## Σ13(320) Cu GB (variant 2) with O_i in cavity 1
r2SCAN results
segregation energy per defect: -0.94 eV
boundary energy: 0.57 J/m²
excess volume: 0.375 Å

## C-doped Cu Σ5(210) grain boundary (interstitial site 1, 2× cell)
HSE06 (our DFT code, on a learned potential's structure, coarse mesh) results
segregation energy per defect: -0.85 eV
boundary energy: 0.38 J/m²

## Σ13(510) GB of Mo (V_Mo at the tightly packed site)
PET-MAD (a learned potential) results
segregation energy per defect: -2.64 eV
boundary energy: 1.68 J/m²
excess volume: 0.153 Å

## S-doped Cu Σ9(114) grain boundary (S replacing Cu at the open site)
PET-MAD (a learned potential, grain ang: 16, relaxed ang: 12) results
segregation energy per defect: 0.23 eV
boundary energy: 0.8 J/m²
excess volume: 0.696 Å

## O-substituted (314̄0) grain boundary of Ru (small-volume site)
r2SCAN results
segregation energy per defect: -1.37 eV
boundary energy: 1.42 J/m²
excess volume: 0.481 Å
specific resistance: 0.922 fΩ m²

## a (11-21) grain boundary in Ru with S in hole 1 and S in hole 2 and S for its roomy atom and S for its tight atom
r2SCAN results
segregation energy per defect: -1.97 eV
boundary energy: -4.98 J/m²
excess volume: 2.70 Å

## a Σ11(113) grain boundary in Mo with C in hole 1 and its roomy atom taken out
PET-MAD (a learned potential) results
segregation energy per defect: -0.94 eV
excess volume: 0.743 Å

## W Σ3(111) GB with interstitial H at site 1
r2SCAN (our DFT code, on a learned potential's structure, mesh ang: 32) results
segregation energy per defect: -1.12 eV
boundary energy: 1.62 J/m²

## Σ5 (100) twist boundary in copper with the atom at the spacious site removed
r2SCAN (our DFT code, on a learned potential's structure, mesh ang: 45) results
segregation energy per defect: -0.76 eV
boundary energy: 1.027 J/m²

## Σ3 twist (110) molybdenum grain boundary with an impurity N atom occupying interstice 2
r2SCAN (our DFT code, on a learned potential's structure, mesh ang: 32) results
segregation energy per defect: -1.31 eV

## Ir Σ5(210) STGB with S_Ir at the loose site
r2SCAN (VASP, on a learned potential's structure, grain ang: 14, mesh ang: 32, relaxed ang: 10) results
segregation energy per defect: -2.43 eV

## Σ11(113) grain boundary in iridium with phosphorus replacing the host atom at the most spacious site
r2SCAN results
segregation energy per defect: -1.67 eV
boundary energy: -1.58 J/m²
excess volume: 1.30 Å
specific resistance: 1.305 fΩ m²

## 3-fold supercell of the Σ5(310) grain boundary in molybdenum with sulfur replacing the host atom at the large-volume site
PET-MAD (a learned potential, grain ang: 16, relaxed ang: 11) results
segregation energy per defect: -1.34 eV
boundary energy: 1.18 J/m²
excess volume: 0.490 Å

## Cu Σ5(310) GB model 2 with C_i at site 3 and S_Cu at the tight site
PET-MAD (a learned potential) results
segregation energy per defect: -0.52 eV
boundary energy: 0.45 J/m²
excess volume: 1.34 Å

## Mo Σ13(510) GB with interstitial O at site 1
r2SCAN results
segregation energy per defect: -2.24 eV
boundary energy: 0.54 J/m²
excess volume: 0.315 Å
specific resistance: 0.911 fΩ m²

## Mo Σ19(116) GB with interstitial S (site 1) and O (site 2) plus substitutional O (compressed site)
r2SCAN results
segregation energy per defect: -2.38 eV
excess volume: 1.15 Å
specific resistance: 1.506 fΩ m²